Calculated properties

Hf₂MoPd (space group Fm3̄m) by DFT-LDA -> lowest ω_opt(Γ) (< 0 if imaginary) 151.5 cm-1
PbCdSn2S4 (space group C2/m) by DFT-LDA -> calculated band-gap energy 0.23 eV
MnZnSn₂O₆ (space group R3) by BEEF-vdW -> net spin moment 0.50 μ_B/atom
La6Sc2SO (space group Fm-3m) by HSE -> formation enthalpy -0.96 eV per atom
Ge₃TiO₈ (space group Pmmm), in the Ge₃SiO₈ lattice by HSE -> calculated minimum direct energy gap 3.315 eV
HgSiPH (space group P3m1) by rev-vdW-DF2 -> average volume per atom 21.3 Å³ per atom
Fe₃Pt₆MnNi₂ (space group C2/m) by MACE-MPA-0 (machine-learned potential) (remark: not the ground state) -> bulk modulus K 196 GPa
MgTi₃C (space group Pm3̄m) by r2SCAN+SOC -> DOS within ~0.2 eV of EF 0.558 states/eV per atom
BaAg2Ga3 (space group P6/mmm), on the lattice of BaAg2Sn3 by r²SCAN -> DOS within ~0.2 eV of EF 0.499 states/eV per atom, intraband plasma frequency ωp (isotropic average) 5.781 eV, bare in-plane plasma frequency ωp,ab 5.572 eV, Drude plasma frequency for light polarized along c 6.178 eV, orientationally averaged ρλ figure of merit 12.82 10⁻¹⁶ Ω m², ρ0λ within the basal plane 13.67 10⁻¹⁶ Ω m²
TiNbMoRu (space group F4̄3m) by HSE -> C44 78.16 GPa, isotropic Poisson ratio (VRH) 0.308, longitudinal wave speed cL in a polycrystal 6.374 km/s, polycrystalline shear wave velocity 3.355 km/s, θD^el 449.4 K
Ti₄MoWAl₆ (space group C2/m) by HSE -> DOS within ~0.4 eV of EF 0.480 states/eV per atom, shear modulus (VRH average) 62.41 GPa, polycrystalline Young's modulus (Hill) 163.4 GPa, maximum phonon frequency at Γ (simulation cell) 357.0 cm-1, mixing energy relative to Ti₂MoAl₃ and Ti₂WAl₃ in the Cmmm structure 0.277 meV per atom, isotropic Poisson ratio (VRH) 0.309
ordered Rb₀.₅Li₂.₅Bi (space group P3m1) by HSE -> formation enthalpy -0.56 eV per atom
Co₂PtNiAl₂ (space group P4mm) by BEEF-vdW -> C13 154.7 GPa, C33 216.0 GPa, C44 132.5 GPa, maximum atom-resolved spin moment 1.328 μB, isotropic Poisson ratio (VRH) 0.294, longitudinal wave speed cL in a polycrystal 5.517 km/s
LaGa₂Al₄ (space group Cmmm) by PET-OMAD-S (machine-learned potential) -> lowest ω_opt(Γ) (< 0 if imaginary) 55.88 cm-1
Ga₂AlBSb₄ (space group I4̄2m) by GGA-PBEsol -> bulk modulus K 62 GPa
InSnSb₂ (space group Cmmm), in the AuSnSb₂ lattice by r²SCAN (remark: without LO-TO splitting) -> highest-frequency Γ mode without LO–TO splitting 153 cm-1
Mg₄CoNiO₆ (space group C2/m) by PBEsol+DMFT -> largest persistent d-electron local moment in the paramagnet 2.870 μB, maximum instantaneous local moment of a d shell 2.891 μB
Zn₃In₂O₆ (space group R3m) by RS-DDH -> calculated band-gap energy 2.70 eV [experiment: Zn3In2O6 (lamellar, wurtzite-type ZnO slabs interspersed with InO3 lamella, R-3m): band gap 2.6 eV]
PtNiSi₂ (space group Pmn2₁) by MS-PBEl (remark: doubtful: it includes the strain energy of another functional's geometry) -> formation enthalpy -0.55 eV per atom
Ca4GeP (space group P4/mmm) by HSE -> average volume per atom 28.7 Å³ per atom
TiPdGe (space group P-62m), +3.6% biaxial strain in the (0001) plane by DFT-LDA -> calculated band-gap energy 0.00 eV
HfMnCuRh (space group F4̄3m) by DFT-LDA -> net spin moment 0.93 μ_B/atom
BeCd₄Se₃Te₂ (space group Imm2) by r²SCAN -> average volume per atom 28.7 Å³ per atom
ordered BaS₀.₇₅Se₀.₂₅ (space group Pm3̄m), in the Sr₄S₃Se lattice by HISS+SOC -> calculated minimum direct energy gap 2.711 eV